{"compound": "W2CrS4Se2", "space_group": "P3m1", "system": "neutral Cr interstitial, 36-atom cell", "method": "rVV10", "remark": "doubtful: the moment doesn't fit the electron count, so bands are partly filled on this k-mesh", "calculated gap between filled and empty levels [eV]": 0.000}
{"compound": "GeHgS", "space_group": "P3m1", "system": "(11-20) surface plane, 10.7 Å thick layer", "method": "HSE", "calculated band gap [eV]": 1.4}
{"compound": "Cu3MnN", "space_group": "Pm-3m", "method": "r²SCAN", "density of states within about 0.4 eV of the Fermi level [states/eV per atom]": 0.569, "spin polarisation near the Fermi level [%]": -34.98, "largest spin moment on one atom [μB]": 4.127, "energy of mixing from Cu4N and Mn4N in the Pm-3m structure [meV/atom]": 194.7}
{"compound": "Ni6Zn2Ge", "space_group": "P-62m", "system": "neutral O interstitial, 27-atom cell", "method": "r²SCAN", "largest shift of a host atom [Å]": 0.288}
{"compound": "CGa2Ti6", "space_group": "P4/mmm", "system": "Nb-on-Ti substitution (12-fold site), sublattice concentration 1/24", "method": "PET-MAD-S 1.6 (machine-learned potential)", "substitution energy [eV]": 0.1}
{"compound": "Ca3Lu4O9", "space_group": "R3", "method": "MS1", "remark": "doubtful: it includes the strain energy of another functional's geometry", "energy of formation [eV/atom]": -3.4}
{"compound": "Mo3N5W2", "space_group": "P-6m2", "method": "r²SCAN", "lattice constant a [Å]": 2.860, "lattice constant c [Å]": 14.40}
{"compound": "RuV2", "space_group": "P-3m1", "system": "(10-11) surface plane, 10.7 Å thick layer", "method": "r²SCAN+D3(BJ)", "surface energy [J/m2]": 3.8}
{"compound": "Ge2MgSrZn", "space_group": "I-4m2", "system": "(100) surface plane, 4.4 Å thick layer", "method": "HSE", "calculated band gap [eV]": 0.0}
{"compound": "PbSeSn4Te4", "space_group": "I4/mmm", "system": "(100) surface plane, 8.8 Å thick layer", "method": "SevenNet-0 (machine-learned potential)", "surface energy [J/m2]": 0.2}
{"compound": "GaGe2Ir", "space_group": "Cmcm", "system": "(110) surface plane, 10.7 Å thick layer", "method": "BLYP", "work function [eV]": 3.9}
{"compound": "CaCu3O12Sn4", "space_group": "Im-3", "system": "neutral Cu vacancy, 40 atoms/cell", "method": "r²SCAN", "calculated widest gap near the Fermi level [eV]": 1.315, "calculated gap between filled and empty levels [eV]": 0.113}
{"compound": "CaHfIr", "space_group": "P4/nmm", "system": "Nb-on-Hf substitution, sublattice concentration 1/8", "method": "GGA-PBEsol", "density of states within about 0.4 eV of the Fermi level [states/eV per atom]": 0.877}
{"compound": "HgZnSe2", "space_group": "P3m1", "system": "Ga substituting for Zn (site 4 of 4), 1 in 12", "method": "rev-vdW-DF2", "remark": "doubtful: it includes the strain energy of another functional's geometry", "substitution energy [eV]": 0.8}
{"compound": "Sr4SnP", "space_group": "P4/mmm", "system": "(101) surface, 4.4 Å film", "method": "MS-B86bl", "density of states within about 0.2 eV of the Fermi level [states/eV per atom]": 0.648}
{"compound": "hexagonal SnTi3", "system": "(10-10) surface plane, 10.1 Å thick layer", "method": "r²SCAN+SOC", "work function [eV]": 4.3}
{"compound": "Sr2MgIn2", "space_group": "P4/mbm", "system": "(100) surface, 11.9 Å film", "method": "r²SCAN", "density of states within about 0.2 eV of the Fermi level [states/eV per atom]": 0.628}
{"compound": "Cu2Ge2Np", "space_group": "I4/mmm", "method": "GGA-PBEsol", "lattice constant a [Å]": 3.997, "lattice constant c [Å]": 10.21}
{"compound": "NiPt2Y3", "space_group": "P21/m", "system": "Sr-on-Y substitution (next to 1 Ni and 6 Pt), sublattice concentration 1/12", "method": "PET-OMat-S (machine-learned potential)", "substitution energy [eV]": 1.2}
{"compound": "Bi2NiPt", "space_group": "P-3m1", "system": "(10-10) surface plane, 11.1 Å thick layer", "method": "r²SCAN", "mean distance to the nearest neighbour [Å]": 2.683, "distance between the film's outermost nuclei [Å]": 9.564, "shortest distance between two atoms [Å]": 2.639}
{"compound": "Cd3O8Sn2Zn", "space_group": "Imm2", "method": "HSE", "calculated widest gap near the Fermi level [eV]": 2.042, "calculated gap between filled and empty levels [eV]": 2.042}
{"compound": "Mn3Al2Si3", "space_group": "P-1", "system": "Sb substituting for Si (next to 1 Al and 6 Mn), 1 in 12", "method": "GGA-PBEsol", "density of states within about 0.4 eV of the Fermi level [states/eV per atom]": 0.597, "spin polarisation near the Fermi level [%]": -45.64, "net spin moment of the cell [μB]": 10.11, "largest spin moment on one atom [μB]": 1.086}
{"compound": "CdMg3S6Zn2", "space_group": "R3m", "system": "neutral Zn vacancy (site 1 of 2), 48-atom cell, μ_i = μ_i(pure element)", "method": "r²SCAN", "defect formation energy [eV]": 4.7}
{"compound": "PRuS", "space_group": "P21/c", "system": "(100) surface plane, 10.7 Å thick layer", "method": "r²SCAN", "surface energy [J/m2]": 1.3}